Simulation summary

Compound, Symmetry, Theory, Result
CaPd2Si2, I4/mmm, GGA-PBE, mean density of states in a window of roughly ±0.2 eV centred on EF 0.529 states/eV per atom
ordered Zr0.5Ti0.5N, "R-3m, rhombohedral", vdW-DF-cx, calculated electronic band gap 0.00 eV